Simulation summary

According to RPBE//rev-vdW-DF2, *CH$_{3}$NCH$_{2}$ → *CH$_{3}$NCH + *H over Mo(110) (remark: not checked against measurements) has a ΔE of reaction with adsorbates at infinite separation of -0.59 eV.

According to DFT-r2SCAN, an In atom (bonded to 6 O; 3.77 Å from the defect) at interstitial H (charge -1; as H on metal; nearest metals Zn at 1.6 Å, Zn at 1.7 Å, Zn at 2.9 Å, Ga at 3.2 Å and In at 3.5 Å) in amorphous In-Ga-Zn-O (In:Ga:Zn = 1:1:4) (remark: not checked against measurements; a learned potential made the glass; usually not the lowest form at this charge; includes a lasting rearrangement of the glass; without the cell's charged background, about 0.2 eV higher per unit of positive charge; with the core hole its sign may differ) has an In 1s BE shift (initial state only) vs. mean In BE of the defect-free film of 0.04 eV and an initial-state indium 1s core-electron binding energy minus that of the same atom without the defect of -0.05 eV.

According to HISS, V_N near the SiO$_{2}$/Si$_{3}$N$_{4}$ interface (6.2 Å into the amorphous Si3N4 from interface 2, at a site bonded to 3 Si) (remark: one site in one model; a metastable level in HSE06; includes a wider rearrangement of the stack; not converged with the cell's size; the same calculation in HSE06 missed its lab check) has a +3/+2 CTL referenced to the VBM of amorphous Si$_{3}$N$_{4}$ of 1.19 eV.

At the LAK with a full core hole on r2SCAN geometries level, an O atom (neighbours Ga at 1.85 Å (which has 4 O), Ga at 1.95 Å (6 O), Ga at 2.00 Å (6 O)) in Ga$_{2}$O$_{3}$ with an amorphous structure (defect-free, quenched sample 2, 1 eV broadening, energy scale calibrated to ZnO's measured peak) (remark: such values missed their lab check; a learned potential made the glass) shows an oxygen K-edge photoabsorption onset (defined by σ reaching 0.25 Mb) of 532.71 eV, an absorption-weighted mean photon energy ⟨E⟩ at the O K edge from 528 to 548 eV of 538.68 eV, a X-ray absorption peak energy E$_{p}$ (O K edge, 1st of 3 peaks) of 534.4 eV, a position of the 2nd of 3 oxygen K-edge absorption peaks of 537.6 eV and an energy position of peak 3 of 3 in the O K-edge absorption spectrum of 539.2 eV.

According to r2SCAN on HSE06 geometries, Al-site Y in α-Al$_{2}$O$_{3}$ in R-3c, #167 (charge +1, spin 1/2, about C1 symmetry, nucleus: O with 3 Al at 1.86 to 1.95 Å and 1 Y at 2.14 Å, 2.25 Å from the atom with the most spin) has a ¹⁷O quadrupolar coupling constant C$_{Q}$ of -2.69 MHz and a Voronoi spin population of the atom of 0.202 electrons.

According to ωB97M-V//ωB97X-D3(BJ), I loss from SnCl$_{2}$I$_{2}$⁺ to give SnCl$_{2}$I⁺ in the gas phase (remark: not checked against measurements) has a dissociation energy D_0 of 0.91 eV.

At the RPBE//r2SCAN+rVV10 level, an inhibitor layer of pyrrole (bound by pyrrole → C4H4N* + ½ H2) on bare TiN(100) (1.78 nm² cell) (remark: r2SCAN+rVV10 missed its lab check on layers' densities and losses) shows a reaction energy per newly adsorbed molecule as the surface density rises from 3.9 to 4.5 molecules/nm² of 1.38 eV.

According to r2SCAN-D4/SMD//B3LYP-D4, the aqueous cleavage of the Si-C bond of Si(OH)3-CH3 (a cluster model of a low-k organosilicate) by HF2⁻ (3 further explicit waters, etchant at 1 mol/L, associative path) (remark: this method missed its lab check; B3LYP-D4 and ωB97M-V disagree, so the saddle may be misplaced) has an effective activation Gibbs energy at 25 °C (maximum rise above the lowest preceding minimum, reactants included) of 139.2 kJ/mol and a common logarithm of the transition-state theory (TST) rate per bond per second in 1 molar etchant at 25 °C of -11.6.

At the ωB97M-V/SMD//B3LYP-D4 level, the fourth transition state in the aqueous cleavage of the Si-N bond of Si(NH2)2F-NHSiH3 (a cluster model of silicon nitride) by HF (3 further explicit waters, etchant at 1 mol/L, associative path; at this point: H transfer) shows a Si(central)–N(leaving) Wiberg index of 0.51, an intrinsic atomic orbital partial charge on the central silicon atom of 1.85 e and an IAO-derived partial atomic charge on the N being displaced of -1.03 e.

According to ωB97M-V//ωB97X-D3(BJ), the gas-phase dissociation GaMe2(PH3)⁻ → GaMe2⁻ + PH3 (remark: not checked against measurements) has a dissociation energy D_0 of 0.09 eV.

At the LAK level, Pd$_{5}$Ga$_{3}$ in Pbam, #55 (r2SCAN structure, axes c < a < b) shows a ballistic-limit conductance per cross-sectional area, current crossing the (001) plane of 0.474 ×10¹⁵ S/m², a ballistic-limit conductance per cross-sectional area, current crossing the (100) plane of 0.408 ×10¹⁵ S/m², a ballistic-limit conductance per cross-sectional area, current crossing the (010) plane of 0.395 ×10¹⁵ S/m², a ballistic-limit conductance per cross-sectional area, current crossing the (110) plane of 0.397 ×10¹⁵ S/m², a ballistic-limit conductance per cross-sectional area, current crossing the (101) plane of 0.456 ×10¹⁵ S/m² and a ballistic-limit conductance per cross-sectional area, current crossing the (011) plane of 0.473 ×10¹⁵ S/m².

According to transition-state theory on optB88-vdW//r2SCAN+rVV10, the reaction MoCl5 → MoCl4* + Cl* at a full inhibitor layer of aniline (bound by aniline → C6H6N* + H*; 1.4 per nm²) on dried amorphous SiO$_{2}$ with 1.4 × 10¹⁴ free OH/cm² and strained, exposed surface Si (1.45 nm² cell, gas at 10 Pa) (remark: not checked against measurements; one patch of a glass that a learned potential made; the product can fall back, so it assumes a further step that takes 1 s; the slab has a lower form; with estimated vibrations) has a log10 of the net rate per site in s⁻¹ at 250 °C, for this reaction in the absence of competing ones of -5.1, a log10 of the net rate per site in s⁻¹ at 400 °C, for this reaction in the absence of competing ones of -6.9 and a log10 of the net rate per site in s⁻¹ at 550 °C, for this reaction in the absence of competing ones of -8.1.

According to DFT-r2SCAN, a Si dangling bond (backed by two C and one N) with added H near the interface of nitrided SiO2 on 4H-SiC(11-20) (0.7 Å into the 4H-SiC from interface 2) (remark: one site in one model; a lower structure may be missing; the same calculation in HSE06 missed its lab check) has an energy of the passivation reaction with atoms taken from or returned to H$_{2}$ molecules, for a Fermi level in the middle of the 4H-SiC band gap (negative when exothermic) of -1.60 eV.

At the r2SCAN-D4//ωB97X-D3(BJ) level, the gas-phase ligand-exchange reaction RuF5 + Si2H6 → RuHF4 + SiH3SiH2F (remark: not checked against measurements) shows a ΔH$_{rxn}$ at 298 K of -176.9 kJ/mol.

According to LAK on r2SCAN geometries, an O atom (bonded to 1 In and 2 Ga; 3.45 Å from the defect) at an O vacancy (charge +2; the missing O was bonded to 2 In, 1 Ga and 1 Zn; nearest metals Ga at 2.2 Å, In at 2.3 Å, In at 2.6 Å, Zn at 3.7 Å and Zn at 3.7 Å) in amorphous InGaZnO$_{4}$ with a low mass density of 5.53 g cm⁻³ (remark: such values missed their lab check; a learned potential made the glass; includes a lasting rearrangement of the glass) has a C_Q(¹⁷O) of 4.13 MHz.

According to DD-RSH-CAM, N at an interstitial site in HfZrO$_{4}$ in Cmmm, #65 (remark: a lower state may be missing; this method missed its lab check on levels) has a ZPL energy for electron capture by the 0 charge state of 3.39 eV, a Franck-Condon shift d$_{FC}$ for capture of an electron by a center of charge 0 of 2.18 eV, a luminescence peak if a centre of charge 0 captures an electron radiatively of 1.21 eV and a 300 K emission peak width (FWHM) for capture of a CBM electron by the 0 charge state of 0.92 eV.

At the PBE0-D3(BJ)//ωB97X-D3(BJ) level, an intermediate complex in the ligand exchange TiBr$_{4}$ + AlI$_{3}$ → TiBr$_{3}$I + AlBrI$_{2}$ in the gas phase (singlet, with both the old and the new bonds) (remark: not checked against measurements) shows a H − H(separated reactants) at 298 K of -49.1 kJ/mol.

According to DFT-PBEsol, adsorbed atomic H on the (100) surface of Cu in Fm-3m (unreconstructed, with the step along [011], on the vicinal (9 -1 1) surface with terraces 11.4 Å wide, one H per 7.6 Å of step, with H at the step, bonded to 2 Cu of the step's edge and 2 Cu of the terrace) (remark: converged only to about 0.04 eV) has a ΔΦ relative to the clean surface of -0.01 eV.

At the B2GP-PLYP-D3(BJ)//ωB97X-D3(BJ) level, cleavage of the YCl$_{3}$–CO bond in gas-phase YCl$_{3}$(CO) (remark: not checked against measurements) shows a D_0 of 0.66 eV.

According to ωB97M-V//ωB97X-D3(BJ), the gas-phase ion-pair process e⁻ + V(SH)$_{4}$ → V(SH)$_{3}$⁺ + SH⁻ + e⁻ (remark: not checked against measurements) has a thermodynamic threshold energy at 0 K of 8.53 eV.

At the DFT-r2SCAN level, O$_\text{i}$ migration in 4H-SiC (path: the lowest for long-range travel within one plane, charge 0) (remark: not checked against measurements) shows an E$_{mig}$ of 2.88 eV.

According to DFT-r2SCAN, substitutional Se in Si (net spin 1 μB at charge +1 and 0 μB at charge 0) has a configuration-coordinate difference ΔQ between the q = +1 and q = 0 equilibrium geometries of 0.32 amu^½ Å and a largest shift in atomic position between the relaxed +1 and 0 charge states of 0.02 Å.

At the BEEF-vdW on rescaled rev-vdW-DF2 geometries level, H out-diffusion at Si-terminated CoSi$_{2}$(111) (2.0 H atoms/nm², from its most stable site 2.58 to 5.16 Å deep to that up to 2.58 Å deep) (remark: not checked against measurements; the thin clean slab is slightly more stable with its upper planes slid) shows an overall energy barrier without zero-point correction of 0.19 eV.

At the BEEF-vdW on rescaled rev-vdW-DF2 geometries level, P_Nb in NbSi$_{2}$(10-12) (Si-terminated, site depth 0.7 Å) (P relaxes off the site) (remark: the same calculation in rev-vdW-DF2 missed its lab check on pure metals; reference state: metastable, as a structure with a displaced host atom lies lower) shows a segregation energy relative to the equivalent site 4.1 Å below the surface (negative if this site is favored) of -2.23 eV.

At the DFT-PBEsol level, the band of the bend of OH bonded to two Hf (the 3rd highest in wavenumber of 5 such; one mode per cell) at the reacting site after the step O-H* + HfI4 → O-HfI3* + HI on hydroxylated (-111) surface of monoclinic HfO$_{2}$ with 2.3 terminal OH/nm² and 2.3 bridging OH/nm² (1.3 nm² cell) (remark: not checked against measurements; the product may have lower forms) shows an IR intensity per cell with the field normal to the surface of 4.3 km/mol.

According to r2SCAN+rVV10, one Ne atom in amorphous-phase Si$_{3}$N$_{4}$ (at one cell's lowest site, centred 2.69 Å from the nearest atom of the undisturbed glass, closest contact Ne to N 2.72 Å, at rest) (remark: a learned potential made the glass) has a QTAIM charge of Ne of -0.05 e, a Δr$_{max}$ of the host atoms of 0.06 Å and a strain energy E$_{strain}$ of the host glass of 0.01 eV.

At the HISS level, an N dangling bond (backed by three Ga) with added H near the interface of Al2O3 on GaN(0001) (1.2 Å into the GaN from interface 2, the N face, (000-1), of GaN against Al2O3) (remark: one site in one model; a lower structure may be missing; not checked against measurements) shows a binding energy of H relative to a free H atom (positive if bound), charge state 0 before and after binding of 4.82 eV, an energy gain upon attaching an isolated hydrogen atom with the electron chemical potential at the VBM of GaN of 4.82 eV, a binding energy relative to an isolated H atom with the Fermi level at midgap of GaN (positive = bound) of 4.51 eV and a H binding energy E$_{b}$ (free-atom reference, positive if bound, E$_{F}$ at the GaN CBM) of 2.48 eV.

At the RPBE//rev-vdW-DF2 level, MoBr$_{2}$ in Cmce, #64 (remark: not checked against measurements) shows an enthalpy of formation at 298 K from solid Mo and Br$_{2}$ gas at 1 bar (harmonic approximation) of -0.658 eV per atom.

According to rev-vdW-DF2, SiF$_{3}$N(CH$_{3}$)$_{2}$* → N(CH$_{3}$)$_{2}$* + SiF$_{3}$* on Si-terminated RhSi(011) (MnP type, lattice parameters b < a < c) (remark: this method missed its lab check) has a barrier height from the adsorbed reactant to the transition state of 0.21 eV and a transition-state energy referenced to the vapor-phase reactant of -0.67 eV.

At the RPBE ΔSCF on r2SCAN+rVV10 geometries level, a surface Ta atom (bonded to 5 N, and to Cl of the adsorbate; 0.6 Å below the adsorbate-free surface's top heavy atom; one of 4 alike) beside reacted SiCl4 (split into Si (on N) and 4 × Cl (on Ta)) on clean cubic TaN(100) in a distorted geometry (coverage 0.65 per nm²) (remark: its lab check passed, but had no case like this; the thin slab distorts; the surface is metastable, as it has a lower form; the slab is probably too thin, so it may be 0.4 eV off; other products may be lower) shows a Ta 4f7/2 core-level shift with respect to the substrate line of -0.11 eV.

At the PBEsol + transition-state theory with r2SCAN vibrations level, PtAl$_{2}$ in Fm-3m, #225 (0.2 at.% excess Pt) (remark: the same calculation in r2SCAN missed its lab check on diffusion in compounds; a lower path may exist) shows a diffusion activation energy Q of Al for net transport, not tracer diffusion, at 300 °C of 1.82 eV, a log10 D_Al (cm²/s) at 100 °C, net transport, not tracer of -25.2, a log10 D_Al (cm²/s) at 300 °C, net transport, not tracer of -16.6 and a log10 D_Al (cm²/s) at 400 °C, net transport, not tracer of -14.3.

At the ωB97M(2)//PBE0-D3(BJ) level, the gas-phase reaction Zn(OtBu)2 → Zn(OH)(OtBu) + Me2C=CH2 (remark: not checked against measurements) shows a ΔH^‡(298 K), single step of 248.9 kJ/mol.